GaNi4La2Ge3 [P-4m2] by r2SCAN => bulk modulus 119 GPa
SnFeTi [Pnma] by r2SCAN => number of 5p electrons per tin atom in filled states 3.3, barycentre of the filled part of the Sn 5p band referenced to the Fermi energy -3.64 eV
MnCrV [P4mm] by r2SCAN => minimum Cr–Cr interatomic distance 2.57 angstrom, minimum V–Cr interatomic distance 2.57 angstrom, minimum V–Mn interatomic distance 2.57 angstrom
YCsP2Se4S3 [C2] by r2SCAN+rVV10 shifted to the HSE06 gap => computed E_onset − Eg 0.25 eV, energy at which direct absorption first reaches 10 per micrometre 3.35 eV, absorption coefficient at 589 nm from direct transitions 0.00 per μm, ideal PCE at 0.5 μm absorber thickness (direct transitions only) 9.4 %
TlHgKTe [F-43m] by r2SCAN+rVV10 => average QTAIM charge of K 0.78 e, average QTAIM charge of Hg -0.16 e, average QTAIM charge of Tl 0.37 e, average QTAIM charge of Te -0.98 e
Cs3Li2Br3Cl2 [I4/mmm] by r2SCAN+rVV10 => atomic volume 33.4 Å³/atom
AuCo2FeN [P4/mmm] by r2SCAN => unscreened intraband plasma energy 3.68 eV, lowest of the three principal unscreened plasma energies 3.50 eV, lowest volume plasmon energy Ep 10.69 eV, solar energy absorption of an opaque layer 47 %, fraction of daylight transmitted by a 10-nm-thick film 25 %, spectral width of the hyperbolic regime 0.00 eV
Mn2La2Ge2C [C2/m] by r2SCAN => slope of ln(magnetic moment) vs. ln(volume) 0.82, bulk modulus under hydrostatic loading 80.2 GPa